Simulation summary

According to HSE06, tetragonal Ca1 O6 Ru1 Sr2 [I4/m, No. 87] (-2.4% biaxial strain in the (001) plane) has a maximum spin magnetic moment on a single atom of 1.170 μ_B, a strain-induced change in total energy of 11.58 meV per atom and an average in-plane stress (tensile positive) of -5.955 GPa.
According to r2SCAN+rVV10, monoclinic Br2 Cr1 I1 [C2, No. 5] (spins ferromagnetic) has a maximum spin magnetic moment on a single atom of 3.010 μ_B.
At the LDA+U level, rhombohedral F6 Ni1 Pd1 [R-3, No. 148] (spins up-down-up-down) shows a maximum spin magnetic moment on a single atom of 1.738 μ_B and a ΔE with respect to the FM-start solution of -0.118 meV per Ni atom.
At the PBEsol+SOC level, tetragonal Ag1 Eu1 F1 Te1 [P4/nmm, No. 129] shows a maximum spin magnetic moment on a single atom of 6.603 μ_B and a largest absolute orbital contribution to an atom's magnetic moment of 0.094 μ_B.
Experimentally, Mn1 S2 (pyrite, Pa-3) has an ordered moment of 5 μB (for Mn). According to MS-PBEl, hexagonal Mn1 S2 [P6_3mc, No. 186] (spins up-up-down-down) has a maximum spin magnetic moment on a single atom of 2.968 μ_B and an energy difference ΔE with respect to the FM-initialised solution of 0.020 meV per Mn atom.
According to HSE06, BaLaNiRuO6 [I-4] (remark: doubtful: the run may have ended in a false, metastable or unconverged electronic or spin state) has a maximum spin magnetic moment on a single atom of 1.711 μ_B.
According to r²SCAN, orthorhombic Cs1 F5 Ni1 Rb1 [Imm2, No. 44] has a maximum spin magnetic moment on a single atom of 0.820 μ_B.
At the GGA-PBEsol level, RbMnVF6 [P312] shows a maximum spin magnetic moment on a single atom of 4.422 μ_B.